First-principles data

HfAuCu4 (space group F-43m), +2% biaxial strain in the (001) plane, other dimensions held
functional: DFT (PBEsol)
remark: without LO-TO splitting
highest optical phonon frequency at Γ: 320 1/cm

Cs2RbCdF6 (space group C2/m)
functional: DFT (r2SCAN)
remark: without LO-TO splitting
highest optical phonon frequency at Γ: 412 1/cm

FeGa (space group Cmcm, no. 63)
functional: hybrid DFT (HSE06)
remark: not the ground state; without LO-TO splitting
highest optical phonon frequency at Γ: 275 1/cm

SrSnO3 (space group C2/m, no. 12)
functional: DFT (PBEsol)
remark: without LO-TO splitting
highest optical phonon frequency at Γ: 683 1/cm

CeIrPt (space group Imma, no. 74)
functional: DFT (PBEsol)
remark: without LO-TO splitting
highest optical phonon frequency at Γ: 235 1/cm

In3Ga2P4Sb (space group R3m, no. 160), +0.8% biaxial strain in the (0001) plane
functional: N12
remark: without LO-TO splitting
highest optical phonon frequency at Γ: 360 1/cm

LaGa2Al4 (space group Cmmm, no. 65)
functional: hybrid DFT (HSE06)
remark: without LO-TO splitting
highest optical phonon frequency at Γ: 295 1/cm

BaCaAg2Sn2 (space group Imm2, no. 44), -2.25% biaxial strain in the (100) plane
functional: MACE-MPA-0 (machine-learned potential)
remark: without LO-TO splitting
highest optical phonon frequency at Γ: 136 1/cm